Simulation summary

Compound & Symmetry & System & Theory & Remark & Result \\
\hline
yttrium- and cerium-doped Pca2_1 Hf0.5Zr0.5O2 with the two dopants on 6.25% and 3.12% of the cation sites respectively and 1.56% of the O sites vacant for charge compensation & - & stress-free, one Zr15Hf14Y2CeO63 SQS, homogeneous ferroelectric reversal along the tetragonal-mediated path & PBEsol & not checked against measurements & ferroelectric switching energy barrier 43.5 meV per formula unit; energy of the switched state referenced to the as-built state, dopants staying on the same sites 24.0 meV per formula unit; half of the polarisation reversal 2P_s along the c-axis 47.2 μC/cm² \\
decomposition of surface-bound WOBr₂ to surface-bound WBr₂ and oxygen adatom on W(110) & - & - & rev-vdW-DF2 & this method puts whole depositions too far uphill & reaction energy at infinite separation of the adsorbed species -0.92 eV \\
α-quartz SiO2 & P3221 & C on Si's site next to interstitial H, charge +1 & r²SCAN & such values missed their lab check & ΔE_B(Si 2p) w.r.t. perfect bulk (initial-state approx., 1 atom, 3.1 Å from defect center) 1.62 eV; ΔE_B(O 1s) w.r.t. perfect bulk (initial-state approx., 1 atom, 3.1 Å from defect center) 1.16 eV; ΔE_B(O 1s) w.r.t. perfect bulk (initial-state approx., 1 atom, 3.2 Å from defect center) 0.98 eV; ΔE_B(O 1s) w.r.t. perfect bulk (initial-state approx., 1 atom, 3.5 Å from defect center) 0.71 eV; ΔE_B(Si 2p) w.r.t. perfect bulk (initial-state approx., 1 atom, 3.6 Å from defect center) 1.46 eV; initial-state O 1s core-level binding-energy shift relative to the perfect crystal (single atom 3.7 Å from the defect center, lower value of the 2 inequivalent sites at that distance) 0.54 eV \\
bare (110) face of NiAl & - & surface Ni atom (bonded to 6 Al and 4 Ni, and to Ga of the adsorbate; 0.2 Å below the adsorbate-free surface's top heavy atom) beside intact adsorbed GaCl3, coverage 1.08 × 10¹⁴ cm⁻² & r²SCAN on r²SCAN+rVV10 geometries & at best metastable, as a reacted form is lower & Ni Bader charge (ground state) -1.92 e; Bader charge of Ni with the core hole (hole charge included) -1.15 e \\